Computed values

When Mn$_{2}$CoNi [P4/mmm, No. 123] is calculated with DFT-PBEsol (remark: without LO-TO splitting), the highest-frequency Γ mode without LO–TO splitting is 298 1/cm.
We ran PET-OMAD-S (machine-learned potential) on ZrSiC$_{2}$ [P6$_{3}$mc, No. 186] (remark: without LO-TO splitting) and found that its highest-frequency Γ mode without LO–TO splitting is 781 1/cm.
We ran DFT-PBEsol on PtPdSi$_{2}$ [Pmn2$_{1}$, No. 31] (remark: without LO-TO splitting) and found that its highest-frequency Γ mode without LO–TO splitting is 401 1/cm.
When FeCoB$_{2}$ [Pmn2$_{1}$, No. 31] is calculated with PET-OMat-S (machine-learned potential) (remark: without LO-TO splitting), the highest-frequency Γ mode without LO–TO splitting is 731 1/cm.
We ran DFT-PBEsol on GaAlNP [P3m1, No. 156] (remark: without LO-TO splitting) and found that its highest-frequency Γ mode without LO–TO splitting is 668 1/cm.
We ran DFT-PBEsol on In4GaSb5 [R3m] (remark: without LO-TO splitting) and found that its highest-frequency Γ mode without LO–TO splitting is 203 1/cm.
We ran DFT-PBEsol on TiSiC$_{2}$ [R3m, No. 160] (remark: without LO-TO splitting) and found that its highest-frequency Γ mode without LO–TO splitting is 753 1/cm.
We ran SevenNet-l3i5 (machine-learned potential) on IrPtSi$_{2}$ [P2$_{1}$/m, No. 11] (remark: without LO-TO splitting) and found that its highest-frequency Γ mode without LO–TO splitting is 399 1/cm.